| Crystal | Space group | Case | Theory | Remark | Result | measured |
|---|---|---|---|---|---|---|
| SnSc2Te4 | R-3m | - | rev-vdW-DF2 | - | cell volume per atom 32.1 Å³ per atom | - |
| AlHf7C2N2 | Pmm2, No. 25 | - | DFT-r2SCAN | - | cell volume per atom 15.2 Å³ per atom | - |
| Zn4Al6Sr | P-6m2, No. 187 | - | OFR2 | doubtful | density of states within about 0.4 eV of the Fermi energy 0.355 states/eV per atom | - |
| Au5W | P-62m, No. 189 | - | DFT-PBEsol | - | cell volume per atom 16.6 Å³ per atom | - |
| Cs2LiVI6 | P-3m1 | - | PET-OMat-S (machine-learned potential) | - | cell volume per atom 41.9 Å³ per atom | - |
| FeSeSN3Cl2 | P-1, No. 2 | - | LAK | doubtful: it includes the strain energy of another functional's geometry | formation energy per atom 0.06 eV atom⁻¹ | - |
| C10H8N2S2 | P21/c | at 2 GPa | HSE06+D3 | - | m_e* 1.21 m0 | - |
| purple plague (AuAl2) | Fm-3m, No. 225 | +4.5% [001]/[110] shear strain | DFT-r2SCAN | - | theoretical E_gap 0.00 eV | unstrained AuAl2 (Fm-3m): band gap 0 eV (a metal, no gap) |